Calculations on the reaction [C4H9S]* + HfCp2Cl2 → Cl* + [C4H9S]Hf(C5H5)2Cl (HfCp2Cl2 = dichlorobis(cyclopentadienyl)hafnium) at a full inhibitor layer of butanethiol (bound by BuSH + OH* → C4H9S* + H2O; 3.3 per nm²), less one molecule per cell, on amorphous HfO₂ with 6.7 OH/nm² (supercell area of 1.19 nm²) with r2SCAN+rVV10 (remark: not checked against measurements; one patch of a glass that a learned potential made) yield a reaction energy to the fully separated products, referenced to the separated reactants of 0.58 eV. With PBEsol (partly with r2SCAN force constants) + T-matrix and Boltzmann transport, we obtain for Zr on C's site in 3C-SiC (F-43m) (neutral, Zr relaxed off the site, like an interstitial beside a vacancy, 1e20 defects/cm³) (remark: the same calculation in r2SCAN missed its lab check; from a small supercell, whose images affect the defect strongly) a mean defect scattering rate of 2 THz phonons of 6.5 ns⁻¹, a mean defect scattering rate of 3 THz phonons of 520 ns⁻¹, a mean defect scattering rate of 4 THz phonons of 100 ns⁻¹, a mean defect scattering rate of 6 THz phonons of 120 ns⁻¹, a mean defect scattering rate of 8 THz phonons of 210 ns⁻¹ and a mean defect scattering rate of 12 THz phonons of 190 ns⁻¹. With PW6B95-D3(BJ)//ωB97X-D3(BJ), we obtain for the gas-phase reaction SiCl3(CH2CH2CH3) + cyclo[CH2SiH2CH2SiH2] → SiCl2(CH2CH2CH3)(CH2SiH2CH2SiH2Cl) (second reactant: a molecular model of a carbosilane ring of two Si; surface modeled: a low-k organosilicate) (remark: not checked against measurements) an enthalpy of the singlet transition state relative to the separated reactants at 298 K of 158.5 kJ/mol. Calculations on the gas-phase DEA channel W(C₆H₆)(CO)₃ + e⁻ → W(CO)₃⁻ + C₆H₆ with ωB97M-V//ωB97X-D3(BJ) (remark: not checked against measurements) yield a thermochemical threshold at 0 K of 1.75 eV. Calculations on the pre-reactive complex for gas-phase ligand exchange between RuOF₄ and AlCl₃ to form RuOClF₃ and AlCl₂F (spin multiplicity 1) with ωB97X-D3(BJ) yield a d(Al–F) for the bond formed by the reaction of 1.87 angstrom and a Mayer bond order of the Al–F bond formed in the reaction of 0.46. With r2SCAN+rVV10, we obtain for the reaction Zr-O + H2O → Zr-OH + H-O of one molecule with one Zr-O bond in a-ZrSiO₄ (product of attack at the Zr of one ZrO7 unit, on a typical 2.12 Å bond whose leaving O was shared by 3 Zr at 109° and 132° to it) (remark: a learned potential made the glass; other bonds change too; the attacked bond doesn't fully break) a net atomic charge on the attacked Zr (Bader) of 2.68 e, a partial charge (Bader) on the leaving O of -1.32 e, a partial charge (Bader) on the molecule's O of -1.28 e and a Bader charge of the transferred hydrogen of 0.66 e. Calculations on the gas-phase electron–CFCl₃ collision process yielding the CFCl₂⁺ fragment ion, a neutral Cl atom and 2 free electrons with CCSD(T)//ωB97X-D3(BJ) yield a thermochemical threshold at 0 K of 11.39 eV. With ωB97M-V//ωB97X-D3(BJ), we obtain for the gas-phase dissociative electron attachment e⁻ + In(iPr)3 → In(iPr)2⁻ + iPr (remark: not checked against measurements) a thermochemical threshold at 0 K of 0.86 eV. Calculations on Co in solid solution in hexagonal C1 Mo1 (P6̄m2) (rich limits from the elemental reference phases or the onset of spontaneous vacancy formation, neglecting secondary compound phases) with r2SCAN meta-GGA (remark: this method missed its lab check) yield an equilibrium activation energy Q for diffusion via Mo vacancies in the Mo-rich limit, measured from its lowest-energy site of 8.47 eV, a Q (V_C mechanism, equilibrium, Mo-rich, from the most stable site) of 5.55 eV, a Q (V_Mo mechanism, equilibrium, C-rich, from the most stable site) of 8.04 eV and an equilibrium activation energy Q for diffusion via C vacancies in the C-rich limit, measured from its lowest-energy site of 6.83 eV. With GGA-PBEsol, we obtain for CsCl-type MgPd (Pm3̄m) (r2SCAN-relaxed structure) (remark: the lattice has imaginary phonons at 295 K in one or more functionals) a ρ₀λ figure of merit in the constant-mean-free-path approximation of 8.04 ×10⁻¹⁶ Ω m². Calculations on the Σ59 (3 3 10)[1-10] symmetric tilt grain boundary in bcc Ta with r2SCAN + Landauer transport (remark: this method missed its lab check; may include another fault beside the boundary; may depend on the cell's size) yield a specific resistance (resistance × area) of 1.00 fΩ m², an average reflection probability R of 63.8 % and a specific Landauer conductance (per unit area) of 0.6347 ×10¹⁵ S/m². With HSE06 hybrid DFT, we obtain for monoclinic P21/c ZrO₂ co-doped with La (6.25%) and Ta (6.25%) on the cation sublattice (unstressed, disorder represented by a single Zr₂₈La₂Ta₂O₆₄ quasirandom cell) (remark: not checked against measurements) an average ion-clamped dielectric constant ε_∞ of 4.52.